First-principles data

Formula & Symmetry & System & Theory & Remark & Result \\
\hline
amorphous In-Zn oxide (In:Zn = 5:1) & - & O atom (bonded to 4 In; 3.10 Å from the defect) at an O vacancy (charge 0; the missing O was bonded to 3 In; nearest metals In at 1.6 Å, In at 1.9 Å, In at 2.1 Å, In at 3.6 Å and In at 3.6 Å) & LAK on r²SCAN geometries & such values missed their lab check; a learned potential made the glass & quadrupole coupling C_Q of ¹⁷O 1.27 MHz \\
a-In–Ga–Zn–O with cation ratio In:Ga:Zn = 1:3:2 & - & mean spectrum of 8 random O atoms, quenched, defect-free, sample ID 7, 1 eV broadening applied, energy calibrant: measured ZnO peak & r²SCAN with half a core hole & not checked against measurements; a learned potential made the glass & peak cross-section of the O K-edge absorption (1st of 2 peaks) 0.97 Mb; peak cross-section of the O K-edge absorption (2nd of 2 peaks) 1.11 Mb \\
amorphous Ga-Zn-O with Ga:Zn = 2:1 & - & O atom (bonded to 2 Ga and 1 Zn; 2.74 Å from the defect) at an O vacancy (charge 0; the missing O was bonded to 3 Ga; nearest metals Ga at 1.4 Å, Ga at 1.6 Å, Ga at 2.0 Å, Zn at 3.4 Å and Ga at 3.5 Å) & LAK on r²SCAN geometries & such values missed their lab check; a learned potential made the glass & quadrupole coupling C_Q of ¹⁷O 4.57 MHz \\
a-In–Ga–Zn–O with cation ratio In:Ga:Zn = 2:1:1 & - & O atom (bonded to 3 In and 1 Zn; 3.29 Å from the defect) at interstitial H (charge +1; as a hydroxyl; nearest metals Zn at 2.5 Å, In at 2.5 Å, Ga at 2.7 Å, In at 2.7 Å and In at 2.9 Å) & r2SCAN & such values missed their lab check; a learned potential made the glass; includes a lasting rearrangement of the glass & quadrupole coupling C_Q of ¹⁷O 1.70 MHz; field-gradient asymmetry η 0.42 \\
gaseous Ti(N(CH3)2)2(CH3O)Cl & - & - & ωB97X-D3(BJ) & - & dipole moment 4.08 D \\
amorphous In-Ga-Zn oxide (In:Ga:Zn = 1:2:1) & - & 15 O atoms (those within 4 Å of the defect) at an O vacancy holding one H (charge -1; as H on metal; the missing O was bonded to 1 In, 1 Ga and 1 Zn; nearest metals Zn at 1.7 Å, Ga at 1.9 Å, In at 2.6 Å, Ga at 3.0 Å and Ga at 3.4 Å) & r2SCAN & not checked against measurements; a learned potential made the glass; it may ionize in a larger cell; metals trap two of the electrons, and in HSE06 such forms are almost never as stable as charge +1; without the cell's charged background, about 0.2 eV higher per unit of positive charge & mean initial-state O 1s binding-energy shift (relative to the same atoms without the defect) -0.19 eV \\
the aqueous cleavage of the Si-O bond of Si(OH)3-OH by F⁻ & - & 6 further explicit waters, etchant at 1 mol/L, an alternative to the lowest path found, associative path & ωB97M-V/SMD//B3LYP-D4 & this method missed its lab check & Gibbs energy barrier at 25 °C (largest rise from the reactants or any minimum reached first) 68.7 kJ/mol \\
Al & Fm-3m & atomic hydrogen adsorbed on the (111) surface, H adsorbed in a threefold fcc hollow at the close-packed B step (triangular microfacet), coordinated to 2 Al in the terrace and 1 at the step base, one adsorbate every 8.5 Å along the step, unreconstructed stepped (332) with 13.1 Å wide terraces & PBEsol & - & height above the unrelaxed step edge -1.38 Å; offset from the unrelaxed step edge towards the lower terrace 2.58 Å; shortest H-Al distance 1.89 Å \\
TiN(111), with a full layer of NH in the places of the next N & - & F atom (in F5W; bonded to W) of the adsorbed product of the step N-H* + WF6 → N-WF5* + HF, coverage 1.08 per nm² & r²SCAN ΔSCF on r²SCAN+rVV10 geometries & not checked against measurements; an idealized termination; the product may have lower forms; a charge-transfer final state, so the main line may lie higher & core-level F 1s binding-energy shift (relative to F bonded to W in gaseous WF6, after adding the adsorbate-free surface's work function) -7.30 eV; final-state (screening) part of the F 1s shift (relative to F bonded to W in gaseous WF6, after adding the adsorbate-free surface's work function) -2.29 eV \\
nickel impurity at the CSL Σ3 (112)[1-10] symmetric tilt boundary in face-centred cubic rhodium & - & 1 solute atom per 0.71 nm² & RPBE & only its sign in r2SCAN was checked against measurements & Rice-Wang change in the work of separation per solute atom (negative if embrittling) (solute left where the cleavage finds it) 0.01 eV \\
reaction Pt(CH3)3(Cp)* → Pt(cyclo[CCHCHCHCH])(CH3)3* + H* on Si-terminated PtSi(011) (axes b < a < c) precovered with 2.5 H per nm² & - & periodic surface cell of 1.58 square nanometres & optB88-vdW//rev-vdW-DF2 & the same calculation in rev-vdW-DF2 missed its lab check on clean surfaces' barriers & activation barrier from the adsorbed reactant 0.63 eV; energy of the transition state less that on the clean surface, both relative to the gas -0.03 eV \\
In2O3 in the amorphous state & - & In atom (with a share of the trapped electrons; neighbours O at 2.15, 2.17 and 2.31 Å; nearest metal In at 2.99 Å; 1.66 Å from the defect) at an O vacancy with one H 2.5 Å away (charge -1; as H on metal; the missing O was bonded to 3 In; the metals nearest to the vacant site are In at 1.7 Å, In at 2.0 Å, In at 2.5 Å, In at 3.3 Å and In at 4.0 Å) & r²SCAN ΔSCF & not checked against measurements; a learned potential made the glass; it may ionize in a larger cell; metals trap two of the electrons, and in HSE06 such forms are almost never as stable as charge +1; without the cell's charged background, about 0.2 eV higher per unit of positive charge & core-level In 3d binding-energy shift (relative to its element's mean in the defect-free film) -0.33 eV \\
surface reaction NH3_ads → NH2_ads + H_ads on Mo(321) with 3.0 × 10¹⁴ cm⁻² of preadsorbed (CH3)3CN & - & periodic surface cell of 1.67 square nanometres & harmonic transition-state theory on RPBE//rev-vdW-DF2 & the layer has a lower arrangement that the search missed; counts from the reactant's rearranged layer; the top may be too high, as its layer is in a higher form than the reactant's; the search may have missed a lower arrangement of the layer; any barrier to entering the layer is left out & log10 of the reaction probability per collision from the gas (300 °C, if the layer doesn't block it) -10.3 \\
reaction Ta((CH3)3CN)(N(CH3)2)3(NH2)* + H* → Ta((CH3)3CN)(N(CH3)2)2(NH2)* + HN(CH3)2* on N-terminated ε-TaN(10-11) & - & - & rev-vdW-DF2 & this method missed its lab check; only an estimate, as no saddle converged; further bonds break past the saddle & activation barrier from the separately adsorbed reactants 1.98 eV \\
w-AlN & - & complex of hafnium substituting for aluminum and hydrogen in an interstitial position, charge -1, spin 1/2, about C1 symmetry, nucleus: Al with 4 N at 1.88 to 1.95 Å, 3.01 Å from the atom with the most spin & PBEsol on HSE06 geometries & - & quadrupole coupling eQVzz/h of ²⁷Al -2.54 MHz; net spin on the atom (in its Voronoi cell) 0.120 electrons \\
pristine GaN(10-10) & - & O atom (bonded to H and C, and to Ga of the surface; donating an H bond to N) of intact adsorbed iPrOH, at a coverage of 1.01/nm² & r²SCAN ΔSCF on r²SCAN+rVV10 geometries & not checked against measurements; at best metastable, as a reacted form is lower & core-level O 1s binding-energy shift (relative to O bonded to H and C in gaseous iPrOH) -1.00 eV; initial-state part of the O 1s shift (relative to O bonded to H and C in gaseous iPrOH) 1.56 eV; final-state (screening) part of the O 1s shift (relative to O bonded to H and C in gaseous iPrOH) -2.56 eV \\